Calculated properties

Task: estimate the RPBE result for the interstitial O atom diffusing along the (113) twin boundary of C54-structure TiSi2 (a < b < c) (remark: not checked against measurements).
Answer: E_seg relative to the same defect in bulk TiSi2 (negative = bound) -1.97 eV